DFT results

Formula  Space group  Case  Theory  Ionization potential [eV]
AgBa2Sb  Fm-3m, cubic  (110) face, 14.8 Å film  r2SCAN meta-GGA  3.01